First-principles data

| Formula | Space group | System | Functional | Remark | Result |
|---|---|---|---|---|---|
| tetragonal Sc<sub>5</sub>Pd<sub>4</sub>Au | #123 | (110) facet, 9.2 Å film | r2SCAN+SOC | - | density of states within about 0.2 eV of the Fermi level 0.637 states/eV per atom |
| rhombohedral IrRhNi<sub>2</sub>Al<sub>4</sub> | #166 | (11-20) facet, 8.3 Å film | r2SCAN | - | density of states within about 0.2 eV of the Fermi level 0.373 states/eV per atom |
| AgIn<sub>5</sub> | - | (110)-oriented film, about 9 Å thick, with Ga for the outermost In | PBEsol | - | density of states within about 0.2 eV of the Fermi level 0.409 states/eV per atom |
| tetragonal MgCuZn<sub>2</sub>Se<sub>4</sub> | #121 | - | PBEsol | - | density of states within about 0.2 eV of the Fermi level 0.614 states/eV per atom; shear modulus (Hill average) 14.21 GPa; Young's modulus (Hill average) 39.60 GPa; elastic constant C11 69.86 GPa; elastic constant C12 57.55 GPa; elastic constant C13 56.22 GPa |
| hexagonal Mg<sub>3</sub>Y<sub>3</sub>CuZn<sub>2</sub> | #189 | (10-10) facet, 12.8 Å film | HSE06 | - | density of states within about 0.2 eV of the Fermi level 0.735 states/eV per atom |
| orthorhombic Au<sub>3</sub>Cu<sub>2</sub> | #71 | (001) facet, 15.0 Å film | r2SCAN | - | density of states within about 0.2 eV of the Fermi level 0.292 states/eV per atom |
| tetragonal MgPd<sub>8</sub> | #139 | (100) facet, 8.3 Å film | r2SCAN | - | density of states within about 0.2 eV of the Fermi level 1.352 states/eV per atom |
| NiCuF6 | R-3 | (11-20) surface, 7.3 Å film | PBEsol | doubtful | density of states within about 0.2 eV of the Fermi level 0.420 states/eV per atom; spin polarisation near the Fermi level -24.43 %; largest spin moment on one atom 1.654 μB |
| hexagonal ScCuIn | #189 | - | HSE06 | - | density of states within about 0.2 eV of the Fermi level 0.276 states/eV per atom |
| Sc<sub>5</sub>Cu<sub>4</sub>Al | - | (101)-oriented film, about 13 Å thick ({510} on the underlying cubic axes), with Au for the outermost Cu | HSE06 | - | density of states within about 0.2 eV of the Fermi level 0.497 states/eV per atom; spin polarisation near the Fermi level 0.83 %; largest spin moment on one atom 0.244 μB |
| orthorhombic TaPd<sub>3</sub> | #59 | (100) facet, 6.8 Å film | rev-vdW-DF2 | - | density of states within about 0.2 eV of the Fermi level 0.481 states/eV per atom |
| ZrVTe4 | P2/m | sheet, 2 layers | HSE06+D3(BJ) | doubtful | density of states within about 0.2 eV of the Fermi level 0.240 states/eV per atom; spin polarisation near the Fermi level 28.32 % |
| tetragonal NbMoO<sub>4</sub> | #119 | - | r2SCAN | - | density of states within about 0.2 eV of the Fermi level 0.262 states/eV per atom |
| tetragonal SrAuP | #119 | - | r2SCAN+SOC | - | density of states within about 0.2 eV of the Fermi level 0.153 states/eV per atom |
| La3GeN | - | (100) film, about 10 Å thick (on the ordered crystal's own axes) | PBEsol | - | density of states within about 0.2 eV of the Fermi level 0.803 states/eV per atom |
| cubic TiWMoAl | #216 | - | HSE06 | - | density of states within about 0.2 eV of the Fermi level 0.902 states/eV per atom; mean Fermi velocity 2.927 10⁵ m/s |